Calculated properties

According to PBEsol, the (111) surface of L12 AuCu3 (Pm-3m) (4.3 Å film) has a mean distance to the nearest neighbour of 2.561 Å, a distance between the film's outermost nuclei of 2.326 Å and a shortest distance between two atoms of 2.539 Å.
According to PBE+D3(BJ), a sheet of ZrSnS2Se2 (Pm) (1 layer) has a mean distance to the nearest neighbour of 2.580 Å, a height between the outermost atoms of 3.134 Å, a lattice constant a of 3.676 Å and a lattice constant b of 6.566 Å.
At the PBE level, the (110) surface of sphalerite-type cadmium telluride (14.0 Å film) shows a mean distance to the nearest neighbour of 2.828 Å, a distance between the film's outermost nuclei of 12.16 Å and a shortest distance between two atoms of 2.808 Å.
At the PBEsol level, the (11-20) surface of KNaI2 (R-3m) (9.4 Å film) shows a mean distance to the nearest neighbour of 3.181 Å, a distance between the film's outermost nuclei of 7.266 Å and a shortest distance between two atoms of 3.055 Å.
At the LDA level, the (100) surface of SnSiO4 (P-421m) (8.9 Å film) shows a mean distance to the nearest neighbour of 1.789 Å, a distance between the film's outermost nuclei of 8.695 Å and a shortest distance between two atoms of 1.675 Å.
At the PBE level, the (010) surface of Mg2CdO3 (Immm) (6.7 Å film) shows a mean distance to the nearest neighbour of 2.166 Å, a distance between the film's outermost nuclei of 4.727 Å and a shortest distance between two atoms of 2.116 Å.
At the PBE level, the (10-10) surface of HfSi (P63/mmc) (6.5 Å film) shows a mean distance to the nearest neighbour of 2.663 Å, a distance between the film's outermost nuclei of 5.103 Å and a shortest distance between two atoms of 2.660 Å.
At the PBEsol level, the (110) surface of zirconium titanate (Pmc21) (7.1 Å film) shows a mean distance to the nearest neighbour of 1.869 Å, a distance between the film's outermost nuclei of 5.850 Å and a shortest distance between two atoms of 1.782 Å.
At the r2SCAN+D3(BJ) level, an isolated sheet of cadmium(II) chloride (P-4m2) (1 layer) shows a mean distance to the nearest neighbour of 2.482 Å, a height between the outermost atoms of 2.983 Å and a lattice constant a of 3.968 Å.
According to PBEsol, the (11-20) surface of Ti2NO (R-3m) (4.5 Å film) has a mean distance to the nearest neighbour of 2.012 Å, a distance between the film's outermost nuclei of 2.989 Å and a shortest distance between two atoms of 1.992 Å.
At the r2SCAN level, the (11-20) surface of alpha-germanium monotelluride (R3m) (10.4 Å film) shows a mean distance to the nearest neighbour of 2.681 Å, a distance between the film's outermost nuclei of 8.297 Å and a shortest distance between two atoms of 2.607 Å.
According to LDA, the (100) surface of Sc2S2Se (I-4m2) (3.8 Å film) has a mean distance to the nearest neighbour of 2.419 Å, a distance between the film's outermost nuclei of 3.209 Å and a shortest distance between two atoms of 2.305 Å.
According to PBE+D3(BJ), an isolated sheet of gallium(II) telluride (R3m) (3 layers) has a mean distance to the nearest neighbour of 2.564 Å, a height between the outermost atoms of 21.59 Å and a mean spacing of the layers of 8.291 Å.
At the PBEsol level, the (0001) surface of hcp metallic rhodium (P63/mmc) (6.5 Å film) shows a mean distance to the nearest neighbour of 2.652 Å, a distance between the film's outermost nuclei of 4.294 Å and a shortest distance between two atoms of 2.652 Å.
According to PBE+D3(BJ), a sheet of InGaSe3 (R3m) (3 layers) has a mean distance to the nearest neighbour of 2.514 Å, a height between the outermost atoms of 25.64 Å and a mean spacing of the layers of 9.554 Å.
At the PBEsol level, the (11-20) surface of InAlN2 (P3m1) (9.9 Å film) shows a mean distance to the nearest neighbour of 1.925 Å, a distance between the film's outermost nuclei of 8.696 Å and a shortest distance between two atoms of 1.816 Å.